Simulation summary

K3BAs2 (space group P4_2/mnm) by SCAN → net magnetic moment μ 0.00 Bohr magnetons per atom
TlFeO4C (space group Pca2_1) by r2SCAN+U → net magnetic moment μ 0.00 Bohr magnetons per atom
PtNiZnMgS4 (space group P4_2mc) by r2SCAN+rVV10 → net magnetic moment μ 0.00 Bohr magnetons per atom
Hf3P4 (space group Cmmm) by r2SCAN+rVV10 → net magnetic moment μ 0.00 Bohr magnetons per atom